First-principles data

When an O atom (bonded to 2 Zn at 1.92 to 2.12 Å and 1 In at 2.12 Å; 5.1 Å from the defect's centre; 2.5 Å into the amorphous InGaZn4O7 from the interface) at N on O's site with added H (charge 0; 6.8 Å into the amorphous InGaZn4O7 from the interface) in a stack of amorphous HfO2 on an amorphous InGaZn4O7 substrate is calculated with PBEsol ΔSCF on HSE06 geometries (remark: atoms' shifts narrowly missed their lab check; one small model of the interface), the ΔBE(O 1s) vs. the interior mean of defect-free amorphous InGaZn4O7 is -0.42 eV, the initial-state contribution to the O 1s core-level shift relative to the mean line position inside defect-free amorphous InGaZn4O7 is -0.30 eV and the core-hole relaxation contribution to the O 1s chemical shift vs. the defect-free a-InGaZn4O7 interior average is -0.12 eV.

When an O atom (bonded to 1 In, 1 Ga and 1 Zn; to 2 In, 1 Ga and 1 Zn without the defect; 3.19 Å from the defect) at an O vacancy (charge +2; the missing O was bonded to 2 In and 1 Zn; nearest metals In at 2.2 Å, In at 2.3 Å, Zn at 2.5 Å, Zn at 2.9 Å and Ga at 3.5 Å) in amorphous indium gallium zinc oxide with an atomic ratio of In:Ga:Zn = 2:1:2 is calculated with HSE06 on r2SCAN geometries (remark: such values missed their lab check; a learned potential made the glass), the electric quadrupole coupling constant C_Q of the O-17 nucleus is 4.59 MHz.

We ran B3LYP-D4/C-PCM on INT2 for Si–Ge bond cleavage in Si(GeH3)(SiH3)(OH)-GeH3 (SiGe cluster model) by aqueous HF2⁻ (3 further explicit waters, etchant at 1 mol/L, associative path; at this point: with the bond broken and a new group on the center) and found that its length of the Si–Ge bond to the leaving group is 3.380 angstrom, its new-bond length d(Si–F) is 1.667 angstrom and its angle between the newly formed bond and the leaving-group bond is 175 °.

When an O atom (bonded to 1 In and 3 Zn; 3.22 Å from the defect) at an O vacancy holding one H (charge +1; as H on metal; the missing O was bonded to 4 Zn; nearest metals Zn at 1.8 Å, Zn at 1.8 Å, Zn at 2.0 Å, Zn at 2.4 Å and Zn at 3.1 Å) in amorphous In-Zn-O with In:Zn = 1:2 is calculated with r²SCAN (remark: not checked against measurements; a learned potential made the glass; without the cell's charged background, about 0.2 eV higher per unit of positive charge; with the core hole its sign may differ), the O 1s BE shift (initial state only) vs. mean O BE of the defect-free film is -0.45 eV and the initial-state oxygen 1s core-electron binding energy minus that of the same atom without the defect is 0.05 eV.

When Cl elimination from adsorbed Si2Cl6 to adsorbed SiCl2SiCl3 on Si-terminated NbSi2(10-12) already carrying 7.8 Cl/nm² (A = 1.53 nm²) is calculated with RPBE//rev-vdW-DF2 (remark: the surface itself rearranges; the layer rearranges into a lower form than its reference; counts from the reactant's rearranged layer; only an estimate, as no saddle converged; the reactant is unbound in this method, so this means little), the forward activation barrier from the adsorbed reactant is 3.70 eV.

When a single Cu adatom on Al(111) with Ir in a quarter of its top layer is calculated with r2SCAN+rVV10 (remark: this method missed its lab check on metal adatoms; a lower site may have been missed; probably depends on the cell's size; the added element's arrangement is assumed; one such structure, met by chance), the adsorption energy referenced to the free atom, for the incorporated or reconstructed state is -5.617 eV.

We ran harmonic transition-state theory on optB88-vdW//rev-vdW-DF2 on the dissociation of adsorbed O3 into adsorbed O2 and O on O-precovered Ir(111) (9.7 O atoms per nm²) (A = 1.03 nm²) (remark: the same calculation in rev-vdW-DF2 missed its lab check on clean surfaces' barriers; the layer rearranges into a higher form than its reference, and a lower one may exist; the search may have missed a lower arrangement of the layer; the barrier may be too low, as DFT didn't follow the whole path; any barrier to entering the layer is left out) and found that its log10 of the reactive sticking probability at 300 °C, assuming no blocking by the layer is 0.0.

When the carbon–lanthanum complex (C_O–La_Hf) in monoclinic HfO2 (charge -2, spin 1/2, on the O site with 4 Hf at a mean 2.20 Å, about C1 symmetry, nucleus: O with 3 Hf at 2.03 to 2.10 Å, 2.84 Å from the atom with the most spin) is calculated with HSE06, the oxygen-17 hyperfine interaction tensor eigenvalue closest to zero is -3.87 MHz, the ¹⁷O A-tensor eigenvalue of intermediate magnitude is -4.08 MHz, the largest-magnitude principal value of the ¹⁷O hyperfine tensor is -10.2 MHz and the core contribution to the ¹⁷O Fermi contact term is 1.35 MHz.